{"formula": "4H-SiC", "sg": "No. 186", "case": "C-on-Si antisite next to a Si vacancy, 4H crystal, complex on hexagonal (h) and cubic (k) silicon sites, Q = -3, electron spin 1/2, roughly Cs geometry", "xc": "HSE06", "spin population summed over all C atoms [electrons]": 0.96, "spin population summed over all Si atoms [electrons]": 0.04}